First-principles data

| Compound | System | Functional | Remark | Vacuum level at the polarization's positive face minus that at its negative face [eV] |
|---|---|---|---|---|
| vacuum-separated HfO2 (011) slab containing 8 cation planes and constructed from the non-centrosymmetric orthorhombic structure (space group Pca2_1) | polar axis ∥ c, 1×2 cell (74 Å²), F⁻ added on the (+) face and O→F substitution on the (−) face, 3 each per cell | LDA on r2SCAN+rVV10 geometries | not checked against measurements; it may have no barrier to the lower form; only metastable | 0.53 |
| vacuum-separated ZrO2 (111) slab containing 3 cation planes and constructed from the non-centrosymmetric orthorhombic structure (space group Pca2_1) | polar c axis, 46 Å² surface cell with 4 H2O adsorbed per face and 1 H⁺ moved from the P+ face to the P− face | r2SCAN on r2SCAN+rVV10 geometries | not checked against measurements; some molecules are loosely bound and turn easily; sensitive to the arrangement of H | 0.59 |
| a free-standing (001) film of 6 cation layers cut from polar orthorhombic (Pca21) Hf0.5Zr0.5O2 | polar axis c, Hf and Zr in alternate planes, 1×2 cell, with 3 × (F⁻ added on the positive face and O replaced by F on the negative face) per 53 Å² cell | r2SCAN on r2SCAN+rVV10 geometries | not checked against measurements; it may have no barrier to the lower form; only metastable | -0.15 |